Formula; System; Functional; Remark; log₁₀ of the net reaction rate per surface site (s⁻¹) at 150 °C, side reactions ignored; log₁₀ of the net reaction rate per surface site (s⁻¹) at 250 °C, side reactions ignored; log₁₀ of the net reaction rate per surface site (s⁻¹) at 350 °C, side reactions ignored
pristine Ru(0001); "reaction Hf(OiPr)4 → Hf(OiPr)3* + OiPr* (Hf(OiPr)4 = tetraisopropoxohafnium) at a full inhibitor layer of butanethiol (bound by BuSH → C4H9S* + ½ H2; 5.7 per nm²), 1.57 nm² slab cell, gas phase at 10 Pa"; transition-state theory on optB88-vdW//r2SCAN+rVV10; "not checked against measurements; a surface atom is drawn up, over an unknown barrier; from a constrained structure, not a true saddle; its electronic state is in doubt; the final products' energy is unknown; with estimated vibrations"; -87.4; -71.7; -61.1